{"formula": "SrY2Al9", "sg": "R-3m", "case": "neutral Sr vacancy, 48-atom cell", "xc": "MS-PBEl", "density of states within about 0.4 eV of the Fermi level [states/eV per atom]": 0.419}
{"formula": "Sb2OS2 (antimony oxysulfide)", "sg": "No. 129", "xc": "r2SCAN+D3(BJ)", "lattice constant a [Å]": 3.830, "lattice constant c [Å]": 13.40, "density [g/cm³]": 5.467, "mean distance to the nearest neighbour [Å]": 2.413, "mean distance from Sb to its 4 nearest neighbours [Å]": 2.453, "experimental value": "Sb2OS2 (kermesite, P-1): density = 4.6 g/cm³ (specific gravity of natural mineral)"}
{"formula": "Ti4TaAl5", "sg": "P4/mmm", "xc": "SevenNet-l3i5 (machine-learned potential)", "lowest optical phonon at the zone centre (negative if imaginary) [cm⁻¹]": 48.11}
{"formula": "Nb6Cu7", "sg": "No. 166", "case": "(10-11) surface plane, thickness t = 8.4 Å", "xc": "DFT-HSE06", "remark": "doubtful: it includes the strain energy of another functional's geometry", "surface energy [J/m²]": 2.16}
{"formula": "MnAl6Si2", "sg": "P-62m", "case": "(10-10) surface, 5.9 Å film", "xc": "DFT-r2SCAN", "remark": "doubtful", "spin polarisation near the Fermi level [%]": 18.11}
{"formula": "AgInTe2 (silver indium telluride)", "sg": "No. 33", "case": "(010) surface plane, thickness t = 9.1 Å", "xc": "N12-SX", "ionization potential [eV]": 5.48}
{"formula": "PtAl3", "sg": "No. 62", "xc": "r2SCAN+rVV10", "volume [Å³ per atom]": 16.2}
{"formula": "ordered LaZn2In0.5Ga1.5", "sg": "No. 115", "case": "neutral interstitial nitrogen (N_i), 30-atom supercell, referenced to the pure elements", "xc": "PET-OMat-S (machine-learned potential)", "defect formation energy [eV]": 0.17}
{"formula": "YNiAlGa", "sg": "No. 36", "xc": "vdW-DF3-opt2", "density of states within about 0.4 eV of the Fermi level [states/eV per atom]": 0.457, "energy of mixing from YNiGa2 and YNiAl2 in the Cmcm structure [meV/atom]": 1.872}
{"formula": "Li2SrO2", "sg": "No. 164", "xc": "DFT-PBEsol", "lattice constant a [Å]": 3.488, "lattice constant c [Å]": 5.635, "density [g/cm³]": 3.735, "mean distance to the nearest neighbour [Å]": 2.038, "mean distance from Sr to its 6 nearest neighbours [Å]": 2.514}
{"formula": "AuAg5Zn6", "sg": "No. 2", "xc": "OFR2", "remark": "doubtful: the k-mesh, or the interpolation on it, may be too coarse", "density of states within about 0.4 eV of the Fermi level [states/eV per atom]": 0.235}
{"formula": "Ta4Ru5Zn", "sg": "No. 123", "xc": "DFT-r2SCAN", "energy of formation [eV per atom]": -0.41}
{"formula": "CrAlSe3", "sg": "Cmc21", "case": "neutral Cr interstitial, 30-atom cell", "xc": "DFT-HSE06", "remark": "doubtful", "computed widest gap near the Fermi level [eV]": 0.603}
{"formula": "Mg2HgZn5S8", "sg": "P3m1", "case": "neutral Zn vacancy (site 3 of 5), 64-atom cell", "xc": "DD-RSH-CAM", "remark": "doubtful", "computed widest gap near the Fermi level [eV]": 2.209, "net spin moment of the cell [μB]": 2}
{"formula": "Ru2PtAl3", "sg": "Cmmm", "xc": "DFT (LDA)", "density of states within about 0.2 eV of the Fermi level [states/eV per atom]": 0.283}
{"formula": "ordered Ta0.5Nb1.5SnO6", "sg": "No. 1", "xc": "MACE-MPA-0 (machine-learned potential)", "volume [Å³ per atom]": 13.6}
{"formula": "Pd6Ge2S", "sg": "No. 189", "xc": "r2SCAN+SOC", "remark": "doubtful: it includes the strain energy of another functional's geometry", "energy of formation [eV per atom]": -0.39}
{"formula": "ordered Ta1.5Nb0.5MnRu3", "sg": "No. 107", "xc": "DFT-r2SCAN", "net moment [μB per atom]": 0.77}
{"formula": "Ca5InSi2", "sg": "No. 69", "case": "neutral missing indium atom (VIn), 32-atom supercell, referenced to the pure elements", "xc": "DFT-PBEsol", "defect formation energy [eV]": 1.36}
{"formula": "Mg3Y3AuCu2", "sg": "No. 189", "xc": "rev-vdW-DF2", "density of states within about 0.2 eV of the Fermi level [states/eV per atom]": 0.859}
{"formula": "tetragonal iron disilicide", "case": "rhenium-for-iron substitution (ReFe), 1 of 8 replaced", "xc": "DFT-PBEsol", "density of states within about 0.4 eV of the Fermi level [states/eV per atom]": 0.338}
{"formula": "Ba2ZnBi2", "sg": "No. 15", "case": "mercury-for-zinc substitution (HgZn), 1 of 6 replaced", "xc": "DFT-r2SCAN", "substitution energy [eV]": 0.23}
{"formula": "RuCo2Ni2", "sg": "No. 12", "case": "(100) surface plane, thickness t = 7.2 Å", "xc": "optPBE-vdW", "net moment [μB per atom]": 0.88}
{"formula": "BaNiSe2O8", "sg": "No. 148", "case": "nitrogen-for-oxygen substitution (NO) (3-fold site), 1 of 32 replaced", "xc": "PBEsol+DMFT", "largest lasting moment of a d shell in the paramagnet [μB]": 1.865, "largest instantaneous moment of a d shell [μB]": 1.903}
{"formula": "BaCaZn", "sg": "No. 129", "case": "(110) surface plane, thickness t = 10.9 Å", "xc": "BEEF-vdW", "remark": "doubtful: it includes the strain energy of another functional's geometry", "surface energy [J/m²]": 0.44}
{"formula": "Sn6Ge5Si", "sg": "No. 156", "case": "aluminum-for-germanium substitution (AlGe) (site 2 of 5), 1 of 15 replaced", "xc": "DFT-r2SCAN", "substitution energy [eV]": -0.44}
{"formula": "ordered In0.25Ga0.75P0.75As0.25", "sg": "No. 160", "case": "neutral missing gallium atom (VGa) (site 1 of 3), 32-atom supercell, referenced to the pure elements", "xc": "DFT-r2SCAN", "remark": "doubtful", "defect formation energy [eV]": 2.58}
{"formula": "Ca2CuFeO3Se", "sg": "No. 129", "case": "(100) surface plane, thickness t = 7.6 Å", "xc": "DFT-r2SCAN", "density of states within about 0.2 eV of the Fermi level [states/eV per atom]": 0.124, "spin polarisation near the Fermi level [%]": -44.15, "largest spin moment on one atom [μB]": 3.870}
{"formula": "PbFe2HfO6", "sg": "Pmn21", "xc": "r2SCAN+rVV10", "remark": "not the ground state", "net moment [μB per atom]": 1.00}
{"formula": "Ni3Sn", "sg": "No. 59", "xc": "DFT-r2SCAN", "density of states within about 0.4 eV of the Fermi level [states/eV per atom]": 0.845}
{"formula": "Ti3Cr3CN5", "sg": "No. 156", "case": "neutral missing chromium atom (VCr) (site 3 of 3), simulation box of 48 atoms", "xc": "DFT-r2SCAN", "remark": "not the ground state", "mean outward shift of the defect site's first shell of neighbours [Å]": 0.128, "largest shift of a host atom [Å]": 0.187}
{"formula": "Zr5Te6", "sg": "No. 164", "case": "scandium-for-zirconium substitution (ScZr) (site 4 of 4), 1 of 15 replaced", "xc": "DFT-HSE06", "remark": "doubtful: it includes the strain energy of another functional's geometry", "substitution energy [eV]": -0.65}